DFT results

Task: estimate the HSE06+D3 result for CaF5Ga [C2/c, #15].
Answer: cell volume per atom 13.9 Å^3/atom

Task: estimate the DFT-r2SCAN result for BaRh3Zn2 [P6/mmm, #191].
Answer: cell volume per atom 18.1 Å^3/atom